First-principles data

Within r2SCAN+rVV10, triclinic C18H28CoF6O6 [No. 2] is found to have a mean Bader charge (Co) of 1.48 e, a mean Bader charge (H) of 0.07 e, a mean Bader charge (C) of 0.44 e, a mean Bader charge (O) of -1.21 e and a mean Bader charge (F) of -0.68 e.
YAu2Zn3 [P6/mmm] was studied in DFT (r2SCAN), where its states at the Fermi level equals 0.41 per eV per atom.